Compound & Space group & System & Functional & Remark & Total magnetic moment per atom [Bohr magnetons per atom] & experiment \\
\hline
GeNaO$_4$V & Pnma & - & PBE+U & - & 0.00 & - \\
AlCrFe$_2$ & Fm-3m & - & WC & - & 0.22 & saturation moment per atom 0.417 μB (L2_1) \\
Fe$_5$Ni$_3$ & Cmmm & -2.4% biaxial strain in the (100) plane & optB88-vdW & - & 1.16 & unstrained Fe0.625Ni0.375 (alloy): saturation moment per atom 1.914 μB (2 K, mean moment, mainly fcc) \\
manganese disulfide & Pnnm & +1.5% uniaxial strain along [100], other dimensions held & r²SCAN & - & 0.00 & - \\
NiAuCo2In2 & P3m1 & - & GGA-PBE & - & 0.29 & - \\
cubic SRO & - & - & HSE & not the ground state & 0.40 & SrRuO3 (orthorhombic perovskite, Pnma): saturation moment per atom 0.28 μB \\
WTi2ReS8 & P-6m2 & - & r²SCAN & - & 0.07 & - \\
MoSe$_4$Zr & P2/m & - & rVV10 & - & 0.10 & - \\
MnO$_3$Zn$_2$ & Cm & - & GGA-PBEsol & - & 0.00 & - \\
CoNiAl2 & P2/m & -1.5% biaxial strain in the (010) plane & GGA-PBE & - & 0.16 & - \\
HfNbV$_{2}$O$_{8}$ & No. 3 & - & GGA-PBEsol & - & 0.25 & - \\
Bi2MnFeO6 & R3 & +3% biaxial strain in the (0001) plane & DFT-LDA & - & 0.70 & - \\